Relaxed structures from a DFT study of interstitial F at the As core of the perfect 60° dislocation in GaAs (F-43m)

They can include metastable forms and reference structures, such as a clean host or a free molecule. Learned potentials proposed many of the starting structures, and made any amorphous part.

The defect in the dipole's cell (As288FGa288, charge +3), relaxed in r2SCAN:
577
Lattice="18.9511 -19.7375 -0.8986 22.6495 19.7375 0.508 0 0 16.0337" pbc="T T T"
As 24.828 -0.43 -0.216
As 23.022 -3.703 0.021
Ga 18.352 -2.876 0.008
Ga 25.331 -2.868 0.023
Ga 23.189 -6.167 0.147
As 16.109 -3.748 0.094
As 20.631 -16.856 0.201
Ga 23.007 -16.015 0.196
As 23.184 -13.55 0.231
As 25.605 -10.264 0.235
Ga 20.932 -9.448 0.222
As 20.879 -6.986 0.167
As 27.96 -6.918 0.214
Ga 16.279 -6.194 0.225
As 30.339 -3.437 0.194
Ga 16.113 -16.038 0.256
As 16.276 -13.584 0.322
Ga 25.548 -12.751 0.252
Ga 18.578 -12.739 0.259
As 18.627 -10.282 0.267
Ga 27.954 -9.436 0.28
Ga 30.303 -5.994 0.279
Ga 14.075 -9.493 0.379
As 14.024 -7.07 0.389
As 11.787 -10.287 0.509
Ga 11.714 -3.183 0.496
Ga 32.875 -2.744 0.493
Ga 9.485 -6.32 0.612
F 11.75 -1.327 0.642
As 7.175 -7.023 0.71
As 9.461 -3.91 0.722
As 40.421 -0.434 0.655
As 33.5 -0.321 0.736
Ga 35.905 0.441 0.686
Ga 5.193 -2.843 0.848
As 36.453 2.866 0.832
As 5.794 -0.43 1.015
Ga 1.187 0.445 1.037
Ga 8.245 0.391 1.024
Ga 32.138 3.969 1.004
Ga 34.443 7.043 0.955
As 8.839 2.797 1.111
As 29.902 3.111 1.149
As 32.13 6.357 1.06
Ga 27.568 7.086 1.241
Ga 29.823 10.299 1.156
Ga 11.38 3.514 1.33
As 11.316 6.037 1.273
Ga 13.661 6.932 1.345
As 13.659 9.449 1.286
As 27.53 9.509 1.253
Ga 22.975 10.286 1.348
Ga 25.336 13.596 1.327
Ga 25.456 3.748 1.423
As 18.41 6.157 1.422
As 25.319 6.194 1.357
Ga 20.715 6.987 1.411
As 20.671 9.449 1.378
Ga 16.003 10.273 1.355
As 23.032 12.745 1.372
As 16.064 12.761 1.356
Ga 18.422 13.557 1.393
As 25.521 16.052 1.399
As 16.282 2.842 1.513
As 23.219 2.864 1.521
Ga 18.58 3.695 1.521
As 18.62 16.023 1.453
Ga 20.991 16.864 1.455
As 14.464 -0.542 1.601
Ga 16.692 0.398 1.685
Ga 23.633 0.424 1.748
As 21.373 -0.433 1.77
As 28.274 -0.36 1.781
As 19.527 -3.709 2.034
Ga 21.808 -2.875 1.995
As 26.609 -3.655 2.072
Ga 14.962 -2.925 2.093
Ga 28.955 -2.773 2.127
Ga 30.268 0.902 2.066
As 17.191 -16.884 2.25
Ga 19.523 -16.018 2.209
Ga 22.036 -12.726 2.234
As 22.094 -10.261 2.229
Ga 24.425 -9.446 2.228
As 17.427 -7.007 2.231
As 24.392 -6.97 2.167
Ga 19.709 -6.166 2.163
Ga 26.722 -6.136 2.194
As 19.707 -13.56 2.258
Ga 15.181 -12.733 2.337
As 29.118 -10.309 2.307
Ga 17.488 -9.457 2.274
As 31.477 -6.888 2.314
As 15.205 -10.298 2.373
Ga 12.898 -6.327 2.431
Ga 10.635 -9.513 2.529
Ga 33.854 -6.124 2.455
As 12.816 -3.925 2.471
As 34.014 -3.639 2.504
As 10.614 -7.11 2.587
Ga 36.446 -2.865 2.561
Ga 6.079 -6.197 2.74
As 36.965 -0.432 2.68
Ga 39.342 0.418 2.665
As 6.167 -3.763 2.837
Ga 8.46 -3.055 2.793
Ga 32.568 0.726 2.782
Ga 35.456 3.791 2.852
As 35.538 6.213 2.94
As 9.114 -0.706 3.042
As 2.304 -0.41 3.014
Ga 4.697 0.438 3.024
As 33.168 3.083 2.979
As 5.207 2.871 3.086
Ga 7.652 3.635 3.125
Ga 30.997 7.119 3.085
As 30.964 9.521 3.139
Ga 28.766 3.908 3.17
As 7.758 6.123 3.159
As 28.718 6.315 3.229
Ga 10.136 6.906 3.256
As 24.115 9.462 3.345
Ga 12.49 10.321 3.269
Ga 26.396 10.313 3.272
As 26.431 12.751 3.317
As 12.683 2.718 3.362
As 26.603 2.915 3.434
As 14.885 6.13 3.375
As 21.886 6.164 3.421
Ga 17.212 6.972 3.412
Ga 24.165 7.011 3.365
As 17.182 9.448 3.369
Ga 19.509 10.267 3.382
As 19.574 12.734 3.394
Ga 21.902 13.569 3.384
As 22.107 16.029 3.446
Ga 24.443 16.897 3.417
Ga 13.191 0.254 3.491
As 19.779 2.862 3.549
Ga 15.003 3.65 3.464
Ga 22.054 3.708 3.512
As 17.901 -0.438 3.741
Ga 20.168 0.416 3.733
Ga 27.051 0.498 3.735
As 24.829 -0.43 3.793
As 23.021 -3.701 4.029
Ga 18.355 -2.871 4.02
Ga 25.331 -2.868 4.032
As 16.117 -3.748 4.113
As 20.64 -16.857 4.201
Ga 23.02 -16.02 4.193
As 23.187 -13.554 4.235
As 25.607 -10.269 4.241
Ga 20.931 -9.446 4.229
As 20.879 -6.984 4.175
As 27.96 -6.919 4.224
Ga 16.28 -6.194 4.238
Ga 23.188 -6.165 4.154
As 30.339 -3.438 4.202
Ga 16.11 -16.037 4.261
As 16.274 -13.584 4.329
Ga 25.551 -12.759 4.257
Ga 18.576 -12.736 4.265
As 18.626 -10.279 4.274
Ga 27.954 -9.436 4.291
Ga 30.303 -5.995 4.288
Ga 14.08 -9.505 4.399
As 14.034 -7.087 4.419
Ga 11.655 -3.028 4.432
As 11.173 -0.654 4.387
As 11.784 -10.283 4.512
Ga 32.873 -2.744 4.5
Ga 9.474 -6.363 4.62
As 7.163 -7.045 4.721
As 9.473 -3.978 4.741
As 40.435 -0.434 4.652
As 33.495 -0.321 4.743
Ga 35.899 0.441 4.691
As 36.451 2.865 4.838
Ga 5.173 -2.847 4.865
As 5.739 -0.435 5.044
Ga 1.211 0.443 5.021
Ga 8.169 0.356 5.029
Ga 32.139 3.969 5.012
Ga 34.441 7.047 4.962
As 8.829 2.764 5.137
As 32.13 6.358 5.067
As 29.903 3.11 5.157
Ga 27.564 7.079 5.249
Ga 29.814 10.284 5.165
Ga 11.364 3.47 5.312
As 11.317 6.012 5.28
As 13.658 9.447 5.295
As 27.522 9.5 5.261
Ga 25.332 13.594 5.336
Ga 25.455 3.745 5.433
As 18.408 6.157 5.431
As 25.315 6.19 5.366
Ga 13.654 6.929 5.354
Ga 20.714 6.985 5.42
As 20.67 9.448 5.386
Ga 16.003 10.272 5.364
Ga 22.973 10.284 5.356
As 23.029 12.743 5.38
As 16.064 12.76 5.364
Ga 18.423 13.557 5.4
As 25.508 16.048 5.411
As 16.261 2.842 5.509
As 23.217 2.862 5.532
Ga 18.565 3.693 5.526
As 18.623 16.023 5.458
Ga 20.996 16.865 5.456
As 14.457 -0.526 5.611
Ga 16.692 0.398 5.706
As 21.368 -0.434 5.776
As 28.276 -0.36 5.789
Ga 23.629 0.423 5.755
As 19.529 -3.71 6.044
Ga 21.808 -2.876 6.006
As 26.61 -3.655 6.08
Ga 14.941 -2.92 6.092
Ga 28.956 -2.773 6.136
Ga 30.269 0.902 6.079
Ga 19.52 -16.017 6.205
Ga 22.034 -12.724 6.236
As 22.093 -10.26 6.234
Ga 24.424 -9.444 6.232
As 17.43 -7.01 6.242
As 24.392 -6.969 6.173
Ga 19.71 -6.167 6.173
Ga 26.722 -6.136 6.203
As 17.188 -16.884 6.253
As 19.705 -13.559 6.261
Ga 15.184 -12.742 6.349
As 29.118 -10.319 6.315
Ga 17.49 -9.46 6.284
As 31.477 -6.89 6.323
As 15.211 -10.311 6.386
Ga 12.876 -6.276 6.42
As 12.76 -3.861 6.412
Ga 10.639 -9.52 6.54
Ga 33.853 -6.126 6.463
As 34.013 -3.64 6.511
As 10.613 -7.12 6.598
Ga 36.445 -2.865 6.566
Ga 6.071 -6.204 6.747
As 36.962 -0.432 6.681
Ga 39.337 0.419 6.656
As 6.158 -3.772 6.846
Ga 8.457 -3.082 6.783
Ga 32.57 0.726 6.793
Ga 35.457 3.789 6.859
As 35.538 6.211 6.946
As 2.272 -0.41 7.027
Ga 4.651 0.445 7.036
As 33.169 3.083 6.987
As 9.054 -0.717 7.081
As 5.194 2.871 7.096
Ga 7.642 3.631 7.132
Ga 30.997 7.116 7.093
As 30.965 9.517 7.148
Ga 28.767 3.906 7.178
As 7.755 6.119 7.168
As 28.718 6.313 7.237
Ga 10.137 6.891 7.262
Ga 12.488 10.317 7.279
Ga 26.392 10.307 7.28
As 26.424 12.744 7.325
As 12.667 2.715 7.364
As 26.603 2.913 7.442
As 14.878 6.125 7.383
As 21.882 6.161 7.431
Ga 17.206 6.968 7.421
Ga 24.162 7.008 7.374
As 17.178 9.444 7.377
As 24.111 9.458 7.354
Ga 19.506 10.264 7.39
As 19.57 12.731 7.402
Ga 21.897 13.565 7.391
Ga 24.426 16.894 7.425
Ga 13.146 0.256 7.489
Ga 14.993 3.643 7.469
Ga 22.046 3.705 7.52
As 22.095 16.026 7.454
As 19.768 2.86 7.556
Ga 20.172 0.415 7.743
Ga 27.05 0.496 7.742
As 17.907 -0.44 7.752
As 24.828 -0.431 7.8
As 23.023 -3.703 8.038
Ga 18.348 -2.875 8.025
Ga 25.332 -2.869 8.041
As 16.105 -3.748 8.112
As 20.622 -16.855 8.203
Ga 22.994 -16.006 8.189
As 23.181 -13.545 8.239
As 25.604 -10.261 8.246
Ga 20.932 -9.45 8.238
As 20.88 -6.987 8.184
As 27.961 -6.921 8.231
Ga 16.277 -6.194 8.243
Ga 23.189 -6.168 8.163
As 30.34 -3.438 8.211
Ga 16.115 -16.041 8.272
As 16.276 -13.587 8.343
Ga 18.579 -12.741 8.274
Ga 25.545 -12.746 8.258
As 18.628 -10.284 8.283
Ga 27.956 -9.439 8.299
Ga 30.303 -5.996 8.296
Ga 14.076 -9.498 8.397
As 14.024 -7.076 8.399
Ga 11.643 -3.026 8.42
As 11.129 -0.656 8.413
As 11.787 -10.293 8.521
Ga 32.876 -2.744 8.509
Ga 9.468 -6.373 8.627
As 7.157 -7.053 8.728
As 9.467 -3.987 8.743
As 40.401 -0.435 8.654
Ga 35.909 0.44 8.7
As 33.503 -0.322 8.752
As 36.453 2.866 8.848
Ga 5.152 -2.853 8.866
Ga 1.156 0.449 9.015
Ga 8.106 0.355 9.045
Ga 32.139 3.967 9.021
Ga 34.444 7.039 8.97
As 5.684 -0.435 9.056
As 32.13 6.355 9.076
As 8.796 2.757 9.154
As 29.904 3.108 9.165
Ga 29.812 10.276 9.172
Ga 11.338 3.449 9.321
As 11.309 5.998 9.295
Ga 27.562 7.075 9.257
As 13.654 9.439 9.305
As 27.52 9.495 9.269
Ga 25.323 13.588 9.343
Ga 25.453 3.742 9.44
As 18.402 6.152 9.44
As 25.313 6.187 9.374
Ga 13.648 6.918 9.364
Ga 20.709 6.981 9.429
As 20.665 9.443 9.395
Ga 15.998 10.267 9.373
Ga 22.968 10.28 9.364
As 23.022 12.739 9.388
As 16.06 12.756 9.373
Ga 18.418 13.553 9.408
As 25.492 16.042 9.418
As 16.248 2.836 9.52
As 23.216 2.86 9.538
Ga 18.556 3.688 9.535
As 18.614 16.02 9.466
Ga 20.983 16.861 9.463
As 14.449 -0.541 9.61
Ga 16.688 0.391 9.709
As 21.371 -0.436 9.784
As 28.276 -0.361 9.797
Ga 23.632 0.421 9.763
As 19.527 -3.712 10.048
Ga 21.808 -2.878 10.012
As 26.61 -3.656 10.088
Ga 14.949 -2.928 10.103
Ga 28.956 -2.773 10.144
Ga 30.271 0.899 10.083
Ga 19.523 -16.021 10.221
Ga 22.036 -12.728 10.249
As 22.094 -10.263 10.245
Ga 24.425 -9.446 10.243
As 17.427 -7.012 10.246
As 24.393 -6.971 10.183
Ga 19.709 -6.169 10.18
Ga 26.722 -6.137 10.21
As 17.191 -16.888 10.266
As 19.707 -13.563 10.273
As 29.116 -10.323 10.323
Ga 17.489 -9.461 10.291
As 31.476 -6.892 10.332
Ga 15.181 -12.733 10.358
As 15.203 -10.296 10.394
Ga 12.881 -6.305 10.416
As 12.77 -3.892 10.385
Ga 10.638 -9.534 10.546
Ga 33.852 -6.128 10.473
As 34.013 -3.641 10.521
As 10.614 -7.135 10.6
Ga 36.445 -2.866 10.578
As 36.966 -0.433 10.696
Ga 39.343 0.416 10.68
Ga 6.063 -6.218 10.751
As 6.133 -3.786 10.848
Ga 8.427 -3.102 10.768
Ga 32.573 0.726 10.8
Ga 35.458 3.79 10.87
As 2.201 -0.408 11.018
Ga 4.539 0.468 10.998
As 33.17 3.083 10.997
As 35.538 6.213 10.958
As 8.892 -0.71 11.131
As 5.153 2.879 11.09
Ga 7.587 3.661 11.122
Ga 30.996 7.111 11.102
Ga 28.766 3.903 11.186
As 7.744 6.138 11.167
As 28.716 6.309 11.245
As 30.962 9.511 11.155
Ga 10.136 6.884 11.281
Ga 12.485 10.313 11.289
Ga 26.388 10.302 11.288
As 26.416 12.738 11.332
As 12.651 2.717 11.407
As 14.872 6.121 11.397
As 21.881 6.159 11.438
Ga 17.203 6.963 11.431
Ga 24.16 7.005 11.381
As 17.175 9.44 11.387
As 24.108 9.455 11.362
Ga 19.503 10.26 11.399
As 19.565 12.727 11.411
Ga 21.891 13.562 11.4
Ga 24.41 16.888 11.43
Ga 13.288 0.323 11.542
As 26.602 2.911 11.45
Ga 14.996 3.642 11.495
Ga 22.047 3.703 11.526
As 22.082 16.022 11.462
As 19.77 2.858 11.561
Ga 20.173 0.414 11.748
As 17.909 -0.441 11.757
As 24.829 -0.432 11.808
Ga 27.052 0.495 11.751
As 23.022 -3.704 12.045
Ga 18.355 -2.873 12.03
Ga 25.331 -2.87 12.048
As 16.116 -3.758 12.113
As 11.181 -0.827 12.085
As 20.627 -16.857 12.223
Ga 23 -16.015 12.214
Ga 20.932 -9.45 12.247
As 20.88 -6.988 12.191
As 27.96 -6.919 12.239
Ga 23.189 -6.168 12.171
As 30.34 -3.438 12.219
Ga 16.114 -16.04 12.281
As 16.276 -13.586 12.347
As 23.182 -13.551 12.254
Ga 25.545 -12.752 12.272
Ga 18.579 -12.741 12.283
As 18.627 -10.284 12.291
As 25.605 -10.264 12.258
Ga 27.954 -9.437 12.305
Ga 16.279 -6.201 12.251
Ga 30.303 -5.995 12.304
Ga 14.071 -9.485 12.412
As 14.017 -7.058 12.419
Ga 11.645 -3.199 12.424
As 11.784 -10.285 12.535
Ga 32.875 -2.744 12.518
Ga 9.461 -6.417 12.63
As 7.146 -7.065 12.734
As 9.438 -4.031 12.719
As 40.418 -0.437 12.68
Ga 35.906 0.44 12.711
As 33.501 -0.321 12.761
Ga 5.133 -2.865 12.868
As 36.454 2.865 12.857
As 5.528 -0.425 13.004
Ga 32.139 3.969 13.03
Ga 34.443 7.045 12.982
Ga 1.182 0.446 13.058
Ga 7.846 0.399 13.057
As 8.713 2.772 13.127
As 32.13 6.358 13.086
As 29.903 3.111 13.175
Ga 29.807 10.266 13.18
As 11.302 5.963 13.302
Ga 27.561 7.071 13.265
As 13.653 9.435 13.314
As 27.515 9.491 13.278
Ga 11.303 3.35 13.403
Ga 25.453 3.741 13.447
As 18.406 6.153 13.448
As 25.312 6.186 13.382
Ga 13.63 6.91 13.376
Ga 20.712 6.982 13.437
As 20.666 9.444 13.404
Ga 15.996 10.265 13.382
Ga 22.969 10.279 13.373
As 23.019 12.737 13.397
As 16.061 12.755 13.382
Ga 18.418 13.553 13.419
Ga 25.319 13.585 13.351
As 25.478 16.038 13.425
As 16.263 2.835 13.534
As 23.216 2.859 13.545
Ga 18.565 3.69 13.542
As 18.617 16.02 13.478
Ga 20.988 16.862 13.48
As 14.469 -0.521 13.674
Ga 16.712 0.391 13.727
As 21.372 -0.436 13.791
As 28.276 -0.36 13.807
Ga 23.632 0.421 13.771
Ga 21.808 -2.878 14.021
As 19.527 -3.712 14.057
As 26.609 -3.656 14.097
Ga 14.975 -2.916 14.092
Ga 30.27 0.902 14.094
Ga 19.523 -16.019 14.236
As 24.392 -6.971 14.192
Ga 19.71 -6.169 14.187
Ga 26.722 -6.136 14.219
Ga 28.955 -2.773 14.153
As 10.925 0.279 14.221
As 17.191 -16.885 14.276
As 19.707 -13.561 14.283
Ga 22.036 -12.728 14.26
As 22.094 -10.263 14.254
As 29.116 -10.314 14.33
Ga 17.49 -9.461 14.3
Ga 24.425 -9.446 14.252
As 17.429 -7.012 14.256
As 31.477 -6.889 14.339
Ga 15.182 -12.736 14.363
As 15.206 -10.301 14.397
Ga 12.875 -6.274 14.442
As 12.783 -3.841 14.438
Ga 33.853 -6.125 14.481
As 34.014 -3.64 14.53
Ga 10.64 -9.517 14.563
As 10.613 -7.112 14.621
Ga 36.446 -2.865 14.588
Ga 8.466 -3.107 14.745
As 36.965 -0.432 14.706
Ga 39.342 0.418 14.692
Ga 6.069 -6.204 14.759
As 6.158 -3.769 14.843
Ga 32.571 0.726 14.809
Ga 35.458 3.789 14.878
As 8.857 -0.692 14.952
As 33.169 3.083 15.005
As 35.539 6.211 14.966
As 2.258 -0.41 15.062
Ga 4.63 0.45 15.088
As 5.176 2.875 15.12
Ga 7.61 3.655 15.143
Ga 30.998 7.118 15.112
Ga 28.766 3.908 15.195
As 7.75 6.136 15.187
As 30.966 9.521 15.166
As 28.718 6.315 15.254
Ga 10.139 6.898 15.261
Ga 12.487 10.319 15.293
Ga 26.393 10.308 15.297
As 26.423 12.745 15.34
As 14.877 6.115 15.4
As 21.884 6.162 15.447
Ga 17.205 6.964 15.437
Ga 24.164 7.009 15.39
As 17.178 9.442 15.395
As 24.112 9.459 15.371
Ga 19.506 10.263 15.407
As 19.569 12.73 15.421
Ga 21.896 13.564 15.411
As 12.7 2.689 15.465
As 26.603 2.914 15.459
Ga 15.019 3.63 15.516
Ga 22.052 3.706 15.534
As 22.094 16.025 15.476
Ga 24.425 16.892 15.452
Ga 13.053 0.119 15.586
As 19.776 2.861 15.57
As 17.92 -0.44 15.771
Ga 20.182 0.417 15.759
Ga 27.05 0.497 15.76
